Computed values

Ca2SbCl in R-3m was studied in r²SCAN+rVV10, where its min. optical phonon freq. (Γ point) equals 65 cm-1 and its maximum phonon frequency ω_max at Γ (with NAC) equals 235 cm-1.

sodium hexafluorotitanate (Na2TiF6) in P321 was studied in r²SCAN+rVV10, where its min. optical phonon freq. (Γ point) equals 48 cm-1 and its maximum phonon frequency ω_max at Γ (with NAC) equals 684 cm-1.

Within r²SCAN+rVV10, BeCd3Te4 in P-43m is found to have a min. optical phonon freq. (Γ point) of 36 cm-1, a maximum phonon frequency ω_max at Γ (with NAC) of 405 cm-1 and a 1/ε∞ − 1/ε_0 of 0.0372.